Fe3 Mn1 O5 (Cmcm), transition: Curie by r²SCAN+U fit to orders → Curie-Weiss temperature by the fit to orders -571 K
Mn1 Se4 Tl2 (I-42d), transition: Néel by r²SCAN fit to orders → Curie-Weiss temperature by the fit to orders -162 K, magnon bandwidth by the fit to orders 13 meV, magnon speed by the fit to orders 7.7 km/s
Cr1 Lu1 Se3 (R3c), transition: Curie by r²SCAN+rVV10 fit to orders → Curie-Weiss temperature by the fit to orders 123 K, magnon bandwidth by the fit to orders 34 meV, spin-wave stiffness by the fit to orders 99 meV Å²
F5 Fe1 K1 (P4/mmm), transition: Néel by r²SCAN+U fit to orders → Curie-Weiss temperature by the fit to orders -404 K, magnon bandwidth by the fit to orders 49 meV, magnon speed by the fit to orders 28.6 km/s
spinel zinc ferrite (Fd-3m), transition: Néel by r²SCAN+U fit to orders → Curie-Weiss temperature by the fit to orders -12 K [experiment: Curie-Weiss temperature 100 K (spinel, approximate value, magnetic susceptibility)]
Li2VO2F (C2/m), transition: Néel by r²SCAN+U fit to orders → Curie-Weiss temperature by the fit to orders -205 K, magnon bandwidth by the fit to orders 135 meV, magnon speed by the fit to orders 27.1 km/s
Fe2 Ni2 O9 Tc2 (P-3c1) by r²SCAN+U fit to orders → Curie-Weiss temperature by the fit to orders -974 K
Ca1 Mn2 O4 (Cmcm), transition: Néel by r²SCAN+U+rVV10 fit to orders → Curie-Weiss temperature by the fit to orders -14 K, magnon bandwidth by the fit to orders 47 meV, magnon speed by the fit to orders 8.1 km/s
cobalt(II) fluoride (CoF<sub>2</sub>) (P-3m1), transition: Curie by r²SCAN+U fit to orders → Curie-Weiss temperature by the fit to orders -29 K, magnon bandwidth by the fit to orders 15 meV, spin-wave stiffness by the fit to orders 44 meV Å² [experiment: CoF2 (rutile, P42/mnm): Curie-Weiss temperature -50 K (Curie-Weiss fit above about 50 K)]
SrMnAsF (P4/nmm), transition: Néel by r²SCAN fit to orders → Curie-Weiss temperature by the fit to orders -2492 K, magnon bandwidth by the fit to orders 161 meV, magnon speed by the fit to orders 31.3 km/s
La2 Ni1 O5 Zn1 (Ima2), transition: Néel by r²SCAN+U fit to orders → Curie-Weiss temperature by the fit to orders -470 K, magnon bandwidth by the fit to orders 106 meV, magnon speed by the fit to orders 45.1 km/s
NaMnSb (P4/nmm), transition: Néel by r²SCAN+rVV10 fit to orders → Curie-Weiss temperature by the fit to orders -1678 K, magnon bandwidth by the fit to orders 127 meV, magnon speed by the fit to orders 27.0 km/s
lithium iron(III) oxide (LiFeO<sub>2</sub>) (Pnnm), transition: Néel by r²SCAN+U fit to orders → Curie-Weiss temperature by the fit to orders -819 K, magnon bandwidth by the fit to orders 96 meV, magnon speed by the fit to orders 28.8 km/s
Cd2 Cr3 Rh1 Te8 (C2/c), transition: Curie by r²SCAN fit to orders → Curie-Weiss temperature by the fit to orders 205 K
Cl3 In1 Ni1 (I4/mcm), transition: Néel by r²SCAN+U+rVV10 fit to orders → Curie-Weiss temperature by the fit to orders -623 K, magnon bandwidth by the fit to orders 135 meV, magnon speed by the fit to orders 57.2 km/s
β-MnS (F-43m), transition: Néel by r²SCAN+rVV10 fit to orders → Curie-Weiss temperature by the fit to orders -1455 K, magnon bandwidth by the fit to orders 69 meV [experiment: Curie-Weiss temperature -982 K (β)]